Simulation summary

r2SCAN+rVV10 run on monoclinic RbAgYBr5 (space group No. 15) finished: mean electron effective mass = 0.73 electron masses